DFT results

We ran r2SCAN on Ni<sub>3</sub>Pt<sub>2</sub>Co (P-3m1) and found that its a-axis length is 2.642 Å, its lattice constant c is 12.46 Å, its ρ is 13.78 g/cm^3, its mean nearest-neighbor separation is 2.538 Å and its shortest interatomic distance is 2.441 Å.